Simulation summary

Within r²SCAN, an extra Ba atom in hydrogenated amorphous silicon carbonitride (SiCN:H) with 39% H (charge 0, mean over cells' lowest sites) (remark: this method missed its lab check; the glass is a bond-switching model) is found to have a nearest-neighbor distance of Ba of 2.53 Å.

An O atom (bonded to 2 In, 1 Ga and 1 Zn; 3.57 Å from the defect) at an O vacancy (charge 0; the missing O was bonded to 3 In and 1 Ga; nearest metals In at 1.8 Å, In at 2.0 Å, In at 2.2 Å, Ga at 2.4 Å and Ga at 3.3 Å) in amorphous InGaZnO4 was studied in r²SCAN (remark: not checked against measurements; a learned potential made the glass; with the core hole its sign may differ), where its initial-state ΔBE(O 1s) vs. the O mean in the defect-free film equals -0.02 eV and its initial-state oxygen 1s core-electron binding energy minus that of the same atom without the defect equals -0.09 eV.

A N atom occupying an O lattice site (N_O) in B1 MgO (charge +2, spin 1/2, about C2v symmetry, nucleus: O with 6 Mg at 2.10 to 2.16 Å, 2.72 Å from the atom with the most spin, mean of 4 alike) was studied in r²SCAN on HSE06 geometries (remark: this charge is never the stable one; in a test radical the isotropic part was over 25% off the all-electron value), where its a_iso(¹⁷O) equals -4.54 MHz and its ¹⁷O anisotropic hfi parameter (A∥ − a)/2 equals -5.06 MHz.

Within LAK on r²SCAN geometries, an O atom (bonded to 1 In and 2 Ga; 3.35 Å from the defect) at an O vacancy holding one H (charge +1; as H on metal; the missing O was bonded to 1 In and 2 Ga; nearest metals Ga at 1.8 Å, In at 2.2 Å, Ga at 2.3 Å, Ga at 3.4 Å and Ga at 3.7 Å) in amorphous In-Ga oxide (In:Ga = 1:5) (remark: such values missed their lab check; a learned potential made the glass) is found to have a C_Q(¹⁷O) of 5.22 MHz.